When a Ca–vacancy defect pair (CaHf–VO) in monoclinic hafnium oxide (on O bonded to 3 Hf at 2.08 Å on average, magnetization 1 μB per cell at charge -1 and 0 μB per cell at charge -2, not the lowest-energy form at charge -2) is calculated with DD-r2SCAN, the offset ΔQ of the potential energy curve minima for charge states -1 and -2 is 2.67 amu^½ Å and the maximum ionic displacement between the -1 and -2 charge states is 0.13 Å.
When an ordered monolayer of the thiol C11H25NS (R-SH → RS* + ½ H2, R = 11-aminoundecyl) on pristine (111) facet of Ir (3.93 molecules/nm², 1 per cell) is calculated with optB88-vdW on rev-vdW-DF2 geometries (remark: this kind of calculation missed its lab check; such changes were mostly too negative; noisy by about 0.05 eV), the work function difference (coated minus uncoated) is -2.88 eV.
We ran r²SCAN on Au migration by the vacancy mechanism in Mo2C (Pbcn) (on Mo's site, paired with a vacancy of Mo, axes a < c < b) and found that its net Bader charge of the Au atom in the transition state is -0.34 e, its transition-state gold magnetic moment is 0 μB, its defect relaxation volume in the saddle-point configuration is 0.2 Å3, its d_min(Au-C) at the TS is 2.22 Å and its d_min(Au-Mo) at the TS is 2.86 Å.
When a Bi substitutional on Y (BiY) in bixbyite yttrium oxide (on Y bonded to 6 O at 2.28 Å on average, magnetization 1 μB per cell at charge -1 and 0 μB per cell at charge -2, not the lowest-energy form at charge -2) is calculated with HSE06 + one-dimensional multiphonon theory (remark: one charge is never the lowest (negative U); such values missed their lab check badly, and real capture can be far faster), the electron capture cross section by direct multiphonon emission at room temperature for the defect in charge state -1 is 3.5e-17 cm², the electron capture cross section by direct multiphonon emission at 150 K for the defect in charge state -1 is 1.1e-17 cm², the electron capture cross section by direct multiphonon emission at 450 K for the defect in charge state -1 is 5.4e-17 cm², the direct multiphonon rate coefficient for electron capture at room temperature into the defect with initial charge q = -1 is 5.6e-10 cm³/s and the E_a of the electron capture cross section around 300 K, defect initially in charge state -1 is 0.03 eV.
When a C atom (bonded to O and Co, and to 3 Co of the surface; one of 2 alike) of intact adsorbed CoCp(CO)2 on pristine cobalt (0001) substrate (θ = 1.19 nm⁻²) is calculated with r2SCAN+rVV10, the interatomic distance between bonded C and O atoms is 1.23 Å, the interatomic distance between bonded C and Co atoms is 1.86 Å, the shortest C(adsorbate)–Co(surface) bond length is 2.02 Å, the longest adsorbate–surface C–Co bond is 2.04 Å and the z − z(top heavy atom of the adsorbate-free surface) is 1.6 Å.
We ran rev-vdW-DF2 on the band of the symmetric Si-O stretch of O bonded to C and Si (mixed with the skeletal bend at Si bonded to C and three O; one mode per cell) at the reacting site after the step O-H* + SiPh(OMe)3 → O-SiPh(OMe)2* + MeOH on (101) surface of α-cristobalite SiO2 with 4.9 Q³ silanols/nm² (1.6 nm² per periodic cell) (remark: not checked against measurements; the product may have lower forms) and found that its IR band intensity per simulation cell (electric field along the surface normal) is 27 km/mol.
We ran PBEsol ΔSCF on HSE06 geometries on a C atom (bonded to 1 C at 1.55 Å and 3 Si at 1.93 to 1.96 Å; bonded to the added C; 1.1 Å into the 4H-SiC from the interface) at interstitial C (charge 0; 0.9 Å into the 4H-SiC from the interface) in a stack of SiO2/4H-SiC(1-100) interface (remark: atoms' shifts narrowly missed their lab check; one small model of the interface; includes a wider rearrangement of the stack; atoms move off their sites) and found that its C 1s CLS vs. the mean BE inside defect-free 4H-SiC is 0.92 eV, its initial-state contribution to the C 1s core-level shift relative to the mean line position inside defect-free 4H-SiC is 0.89 eV and its core-hole relaxation contribution to the C 1s chemical shift vs. the defect-free 4H-SiC interior average is 0.03 eV.
We ran RPBE at r2SCAN's lattice on a C substitutional on N (CN) in wurtzite aluminum nitride (charge +4, Cs symmetry, local vibrational mode: the only one, mainly a stretch of N-C) and found that its mode frequency (harmonic) is 1383 1/cm.
We ran r2SCAN with semicore states on an In atom (bonded to 6 O at 2.11 to 2.38 Å) in In-Ga-O in the amorphous phase (In:Ga at. ratio 2:1) (quenched sample no. 7, free of defects) (remark: such values missed their lab check, which had only other elements; a learned potential made the glass) and found that its indium-115 quadrupolar coupling C_Q is 286 MHz.
We ran HSE06 on a Ni substitutional on Ti (NiTi) in tetragonal strontium titanate (net magnetization 1 μB (q = -1), 2 μB (q = -2)) (remark: one charge is never the lowest (negative U); a lower electronic state was found; depends on the cell's size; may include a distortion of the host itself; such barriers missed their lab check, and real ones can be far lower) and found that its E_b,n (classical, CC diagram, q = -1 before capture) is 0.27 eV, its electron capture barrier from Marcus theory (initial charge state -1) is 0.35 eV, its classical hole capture barrier at charge -2 from the configuration coordinate diagram is 0.01 eV and its Marcus activation energy for hole capture by the defect in charge state -2 is 0.02 eV.
When in-plane diffusion of N in the Σ3 (111)/[1-10] symmetric tilt GB of BCC W is calculated with RPBE (remark: the same calculation in r2SCAN missed its lab check), the diffusion barrier of interstitial N along [1-10] is 2.19 eV and the diffusion barrier of interstitial N along [11-2] is 2.19 eV.
We ran r2SCAN on PBEsol geometries on Ru on Pt's site at the 1/2⟨110⟩ 60° dislocation in Pt (Fm-3m) (Burgers vector 1/2⟨110⟩, line along ⟨110⟩, glide plane (111), one defect per 8.3 Å of line) (remark: this method missed its lab check in other metals; relaxed with another moment than this method's; only the best place tried, as it's hardly bound or is repelled) and found that its defect–dislocation interaction energy, with attraction counted as positive is -0.01 eV.
We ran r²SCAN on a Co interstitial defect (Co_i) in ordered Hf0.5Zr0.5O2 (P2_1, No. 4) (ordered phase of the alloy) (remark: a lower state may be missing) and found that its local magnetic moment on the Co atom in charge state 0, within its PAW sphere is 1.27 μB.
When Cd diffusing by the vacancy mechanism in titanium disilicide (Cmcm, No. 63) (Si-site substitution plus Si vacancy, a < c < b cell convention) is calculated with optB86b-vdW on r2SCAN geometries (remark: the same calculation in r2SCAN missed its lab check), the extrinsic diffusion activation energy (fixed vacancy concentration) is 0.62 eV.
When an In–F defect pair (In_Ge–F_i) in diamond-cubic germanium (Fd-3m, No. 227) (at the measured lattice, charge 0, atom: F with 1 Ge at 1.85 Å and 1 In at 2.14 Å, part of the defect) is calculated with r²SCAN, the net Bader charge on F in the ground state is -0.77 e.
When the reaction InCH3(g) + H* → InH(CH3)* (insertion in a surface bond) at a surface N atom on H-terminated InN(000-1) (3/4 ML H, 1.30 nm² supercell) is calculated with r2SCAN+rVV10, the R(In-N) in the transition-state geometry, new bond is 3.40 Å, the R(In-H) in the transition-state geometry, new bond is 1.83 Å, the TS bond length of the N–H bond that is cleaved is 1.81 Å and the lower bound on the magnitude of the imaginary frequency at the transition state is 628 1/cm.